DFT results

Within r2SCAN+rVV10, a TiO2/HfO2 superlattice (anatase structure, (100) orientation) (2 and 2 cation planes in turn, stress-free, space group Pmna) (remark: not checked against measurements; functionals give different space groups) is found to have a mean bond length of Ti of 1.966 Å, a shortest bond of Ti of 1.873 Å, an effective coordination number of Ti of 5.7, a largest displacement of Ti from its ideal site of 0.09 Å, a mean bond length of Hf of 2.051 Å and a shortest bond of Hf of 2.016 Å.
perovskite CaTiO3:(La,K) with 1 La and 1 K on the Ca sublattice, 8 formula units (lowest arrangement found, stress-free, space group R3) was studied in r2SCAN+rVV10 (remark: not checked against measurements), where its mean bond length of Ti equals 1.942 Å, its shortest bond of Ti equals 1.859 Å, its effective coordination number of Ti equals 5.7, its largest displacement of Ti from its ideal site equals 0.15 Å and its largest displacement of O from its ideal site equals 0.41 Å.